DFT results

Task: estimate the LDA result for Zn substituting for Si in Ca4Al3Si [Pmm2] (1 in 4) (remark: doubtful: it includes the strain energy of another functional's geometry).
Answer: substitution energy 1.04 eV

Task: estimate the r2SCAN result for the (10-10) surface of Sc2Mn3Ge [P63/mmc] (4.2 Å film).
Answer: calculated E_gap 0.00 eV